At the PBEsol level, CsCl-type KI ((110) in-plane biaxial strain of +0.8%) shows an elastic strain energy of 0.348 meV/atom and an avg. in-plane stress (+ = tension) of 0.193 GPa. According to PBE, tetragonal PbTiO3 [#99] (ε = +3% along [100], all other strain components zero) has an elastic strain energy of 6.136 meV/atom and a uniaxial stress (tension positive) of 4.618 GPa. According to PET-OMAD-S (machine-learned potential), Zr3Mo3Si2 [#155] ((0001) in-plane biaxial strain of +1%) has an elastic strain energy of 2.899 meV/atom and an avg. in-plane stress (+ = tension) of 2.779 GPa. According to CHGNet 0.3.0 (machine-learned potential), cubic perovskite CsSnBr3 ((001) in-plane biaxial strain of +0.8%) has an elastic strain energy of 0.383 meV/atom and an avg. in-plane stress (+ = tension) of 0.191 GPa. At the PBE level, Cd3STe2 [#119] ((100) in-plane biaxial strain of -1%) shows an elastic strain energy of 1.505 meV/atom and an avg. in-plane stress (+ = tension) of -0.674 GPa. At the PBE level, Ba2ZrTiO6 [#123] ((001) in-plane biaxial strain of +2.4%) shows an elastic strain energy of 15.06 meV/atom and an avg. in-plane stress (+ = tension) of 6.826 GPa. According to PBEsol, Ba2AlTaO6 [#123] ((100) in-plane biaxial strain of +2%) has an elastic strain energy of 9.297 meV/atom and an avg. in-plane stress (+ = tension) of 5.912 GPa. At the PBEsol level, BaSrW2O8 [#82] ((001) in-plane biaxial strain of +1.5%) shows an elastic strain energy of 2.124 meV/atom and an avg. in-plane stress (+ = tension) of 1.750 GPa. At the PET-MAD-S 1.6 (machine-learned potential) level, Li2TaNbO6 [#146] ((0001) in-plane biaxial strain of +1.2%) shows an elastic strain energy of 3.184 meV/atom and an avg. in-plane stress (+ = tension) of 3.822 GPa. At the PBE+D3 level, LiAgClBr [#123] ((100) plane strained biaxially by +2.4%, remaining dimensions unchanged) shows an elastic strain energy of 6.189 meV/atom and an avg. in-plane stress (+ = tension) of 1.824 GPa. At the PBEsol level, ZnSiO3 [#8] (-1% [001] uniaxial strain) shows an elastic strain energy of 0.276 meV/atom and a uniaxial stress (tension positive) of -0.808 GPa. According to PET-OMat-S (machine-learned potential), LiAg [#156] (+2% [11-20] uniaxial strain) has an elastic strain energy of 0.515 meV/atom and a uniaxial stress (tension positive) of 0.582 GPa. According to PBE, cinnabar HgTe ((0001) in-plane biaxial strain of +2.25%) has an elastic strain energy of 1.358 meV/atom and an avg. in-plane stress (+ = tension) of 0.381 GPa. According to PBE, Cd2Zn3O5 [R3m] (-1.5% biaxial strain in the (10-10) plane) has an elastic strain energy of 3.147 meV/atom and an avg. in-plane stress (+ = tension) of -2.262 GPa. According to r²SCAN, TiWSi4 [#38] ((001) in-plane biaxial strain of -2.4%) (remark: doubtful) has an elastic strain energy of 11.94 meV/atom. According to PET-MAD-S 1.6 (machine-learned potential), Li2GeO3 [#36] ((001) in-plane biaxial strain of -1.6%) has an elastic strain energy of 2.654 meV/atom and an avg. in-plane stress (+ = tension) of -2.617 GPa. According to PET-OMat-S (machine-learned potential), CeYCo6B4 [#191] ((0001) in-plane biaxial strain of -1.5%) has an elastic strain energy of 4.707 meV/atom and an avg. in-plane stress (+ = tension) of -4.796 GPa. At the PBE level, Be10ZnCdO12 [#1] ((010) plane strained biaxially by +3%, remaining dimensions unchanged) shows an elastic strain energy of 17.43 meV/atom and an avg. in-plane stress (+ = tension) of 10.94 GPa. At the CHGNet 0.3.0 (machine-learned potential) level, TiPtAl2 [#225] (+0.5% [110] uniaxial strain) shows an elastic strain energy of -1.575 meV/atom and a uniaxial stress (tension positive) of -1.509 GPa. At the CHGNet 0.3.0+D3(BJ) (machine-learned potential) level, ordered W0.5Mo0.5S2 [#164] ((0001) in-plane biaxial strain of -2%) shows an elastic strain energy of 10.33 meV/atom and an avg. in-plane stress (+ = tension) of -4.786 GPa. At the PET-OMat-S (machine-learned potential) level, TiMoCo [#46] ((100) in-plane biaxial strain of +1.2%) shows an elastic strain energy of 3.887 meV/atom and an avg. in-plane stress (+ = tension) of 3.639 GPa. At the SevenNet-0 (machine-learned potential) level, Ag5InAsO6 [P312] (+1% biaxial strain in the (0001) plane) shows an elastic strain energy of 1.562 meV/atom and an avg. in-plane stress (+ = tension) of 1.743 GPa. At the PBEsol level, tetragonal BaTiO3 [P4mm] (+0.5% biaxial strain in the (100) plane) shows an elastic strain energy of 0.461 meV/atom and an avg. in-plane stress (+ = tension) of 1.177 GPa. According to PBE, InAlAsSb [#25] ((100) plane strained biaxially by +3%, remaining dimensions unchanged) (remark: doubtful) has an elastic strain energy of 15.76 meV/atom. According to PBEsol, In2GaAlP4 [Cm] (-3% biaxial strain in the (001) plane) has an elastic strain energy of 17.12 meV/atom and an avg. in-plane stress (+ = tension) of -4.122 GPa. At the PET-MAD-S 1.6 (machine-learned potential) level, zinc-blende InP (ε = +1.5% along [110], all other strain components zero) shows an elastic strain energy of 1.834 meV/atom and a uniaxial stress (tension positive) of 1.571 GPa. At the r²SCAN level, NaSrIn3P4 [P-43m] (+1% biaxial strain in the (001) plane) shows an elastic strain energy of 1.208 meV/atom and an avg. in-plane stress (+ = tension) of 0.699 GPa. At the SevenNet-l3i5 (machine-learned potential) level, Ba2TiSnO6 [#123] ((001) in-plane biaxial strain of -2%) shows an elastic strain energy of 11.17 meV/atom and an avg. in-plane stress (+ = tension) of -6.681 GPa. According to PET-MAD-S 1.6 (machine-learned potential), Al2NP [#156] ((10-10) plane strained biaxially by +2.4%, remaining dimensions unchanged) has an elastic strain energy of 15.85 meV/atom and an avg. in-plane stress (+ = tension) of 6.695 GPa. At the GFN1-xTB (tight binding) level, Ga5AlAs6 [P3m1] (+0.8% uniaxial strain along [1-100]) shows an elastic strain energy of 0.313 meV/atom and a uniaxial stress (tension positive) of 0.575 GPa. According to PBEsol, MgZnSnO4 [#74] ((001) plane strained biaxially by +2.4%, remaining dimensions unchanged) has an elastic strain energy of 12.41 meV/atom and an avg. in-plane stress (+ = tension) of 7.277 GPa. According to PBE, monoclinic ZrO2 ((001) in-plane biaxial strain of -0.75%) has an elastic strain energy of 1.669 meV/atom and an avg. in-plane stress (+ = tension) of -2.737 GPa.